First-principles data

compound, symmetry, functional, bulk elastic modulus [GPa]
PtNiAl2, Pmn21, PET-OMat-S (machine-learned potential), 147
monoclinic Ge5C7, Cm, PET-MAD-S 1.6 (machine-learned potential), 116
Sc3RuIr2P3, Amm2, PET-OMat-S (machine-learned potential), 172
cubic ordered GaAs0.25P0.75, P-43m, MACE-MPA-0 (machine-learned potential), 79